{"formula": "amorphous Si3N4 surface with 4.3 NH2 nm⁻² and 4.3 NH nm⁻²", "case": "reaction N-H* + Ru(EtCp)(dmpd) → N-Ru(dmpd)* + EtCpH (Ru(EtCp)(dmpd) = (2,4-dimethylpentadienyl)(ethylcyclopentadienyl)ruthenium) at a full inhibitor layer of acetylacetone (enol) (bound by Hacac + NH2* → C5H7O2* + NH3; 3.4 per nm²), less one molecule per cell,, cell footprint 1.16 nm²", "xc": "HSE06-D3(BJ)//r2SCAN+rVV10", "remark": "not checked against measurements; a spectator ligand has slipped on or left its metal; its edge-sharing tetrahedra may be unusually reactive; one patch of a glass that a learned potential made; the slab has a lower form", "transition-state energy (relative to the separated reactants) [eV]": 2.88, "shift of the transition-state energy by the inhibitor (inhibited less uninhibited surface, each at its best site) [eV]": 1.69, "reaction energy (from the separated reactants to the adsorbed products) [eV]": 2.35}